Simulation summary

[DFT (PBE)] barium iron niobate (Ba2FeNbO6) (Amm2), neutral O vacancy (next to 1 Nb), 30 atoms per supercell (remark: not the ground state): average nearest-neighbor outward relaxation at the defect site = 0.117 Å, maximum host-atom displacement = 0.205 Å
[DFT (PBEsol)] TaWAl6 (P4/mmm), neutral Ta vacancy, 32 atoms per supercell: average nearest-neighbor outward relaxation at the defect site = -0.043 Å, maximum host-atom displacement = 0.130 Å
[DFT (PBEsol)] Ge4TeSe3 (R3m), neutral Te vacancy, 32-atom cell: average nearest-neighbor outward relaxation at the defect site = -0.180 Å, maximum host-atom displacement = 0.465 Å
[r2SCAN meta-GGA] CsGeI3 (R3m), neutral I vacancy, 45-atom cell: average nearest-neighbor outward relaxation at the defect site = 0.237 Å, maximum host-atom displacement = 0.381 Å